First-principles data

DFT-LDA gives the Ta-Al compound TaAl (space group P2_1/m, #11) a volume of 16.0 Å³/atom. optB88-vdW predicts that the Sc-Mo-Al compound Sc2MoAl3 (space group R-3m, #166) has a density of states N(E) averaged over approximately EF ± 0.2 eV of 0.801 states/eV per atom. HISS gives the Zr-Mo-Pt compound ZrMoPt4 (space group Pmmm, #47) a computed bandgap energy of 0.00 eV. M06-SX predicts that In5P4Sb (space group Imm2, #44) has a computed minimum direct band gap of 0.697 eV. DFT (r2SCAN) gives Zr2VN3 (zirconium vanadium nitride) (space group Amm2, #38) (using the Nb2VN3 cell parameters) an intrinsic resistivity at 300 K of 43.9 μΩ·cm. SevenNet-l3i5 (machine-learned potential) gives the La-Y-Cu compound LaY2Cu (space group P4mm, #99) a K0 of 43 GPa. SevenNet-l3i5 (machine-learned potential) gives SnPbMg2SeTe3 (space group Pm) a min. optical phonon freq. at Γ (imag. as negative) of 27.63 1/cm. rVV10 gives Sn2Se3 (tin selenide) (space group R-3m, #166) a formation energy of -0.37 eV atom⁻¹.